1. cubic UThCs2O6 (Fm-3m): DFT-HSE06 calculated least direct gap 3.65 eV
2. AgTe2Br (P21/c): DFT-HSE06 calculated least direct gap 1.73 eV
3. rhombohedral potassium magnesium carbonate (R-3m): DFT-HSE06 calculated least direct gap 6.17 eV
4. cubic TiKCs2F6 (Fm-3m): DFT-r2SCAN calculated least direct gap 0.92 eV
5. orthorhombic Fe2NiF8 (Immm): DFT-PBE calculated least direct gap 0.38 eV
6. cubic NbLuBa2O6 (Fm-3m): DFT-HSE06 calculated least direct gap 4.59 eV, density 7.22 g/cm³, energy above competing phases -59 meV/atom
7. monoclinic RuO5S (C2/c): DFT-HSE06 calculated least direct gap 2.23 eV
8. rhombohedral AuSiP (R3m): DFT-HSE06 calculated least direct gap 1.64 eV
9. monoclinic Mo2K2Br5Cl3 (C2): DFT-r2SCAN calculated least direct gap 2.23 eV
10. LiVF4 (I41md): DFT-HSE06 calculated least direct gap 3.41 eV
11. KMnO4 (I-42m): DFT-PBE calculated least direct gap 1.95 eV
12. tetragonal MnBa2KTe4Br (I4/mcm): DFT-PBE calculated least direct gap 0.38 eV